[r2SCAN + spin-orbit coupling] Cs3(B12H12)Br in R-3m, No. 166: r2SCAN gap with SOC = 5.27 eV
[r2SCAN + spin-orbit coupling] Zr2ON2 in P1, No. 1: r2SCAN gap with SOC = 2.15 eV
[r2SCAN + spin-orbit coupling] Fr2Li2GeO4 in P-1, No. 2: r2SCAN gap with SOC = 3.72 eV
[r2SCAN + spin-orbit coupling] YMgInSe3 in Cmcm, No. 63: r2SCAN gap with SOC = 1.89 eV
[r2SCAN + spin-orbit coupling] LiAcAsH in P4/nmm, No. 129: r2SCAN gap with SOC = 0.83 eV
[r2SCAN + spin-orbit coupling] RbPaAs2 in R-3m: r2SCAN gap with SOC = 1.22 eV
[r2SCAN + spin-orbit coupling] Ca6ZrO8 in Fm-3m, No. 225: r2SCAN gap with SOC = 4.61 eV
[r2SCAN + spin-orbit coupling] C8H16CuIN2 in C2221: r2SCAN gap with SOC = 3.08 eV